Computed values

| Compound | Symmetry | Functional | Remark | Magnetic moment per atom [μB/atom] |
|---|---|---|---|---|
| Ti₃O₅ | C2/m | DFT-PBEsol | - | 0.00 |
| CsP₅ | Pmc2₁ | r²SCAN+rVV10 | - | 0.00 |
| ordered Hf₀.₂₅Ti₀.₇₅N | Cmmm | r²SCAN+rVV10 | - | 0.00 |
| NdCuAg | C2/m | DFT-r2SCAN | 4f moments left out | 0.00 |
| Sc3Cu4Ga4 | Immm | DFT-r2SCAN | - | 0.00 |
| Bi4Te3S3 | R3m | HSE06+D3 | - | 0.00 |
| BiInS₂ | P2₁/m | DFT-r2SCAN | - | 0.00 |
| ordered Cd₀.₅Zn₀.₅Se | R3m | r²SCAN+rVV10 | - | 0.00 |